DFT results

When trigonal Sr₃MgFe₂O₉ in P3̄m1 (ε_biax = -4.5% in the (0001) plane, all other strains zero) is calculated with SOGGA11, the hole mass (harmonic mean over directions) is 1.205 m_e and the largest spin moment on one atom is 2.105 μB.

We ran DFT (LDA) on hexagonal Mo₂GaC in P6̄m2 and found that its mean Fermi velocity is 3.596 10⁵ m/s.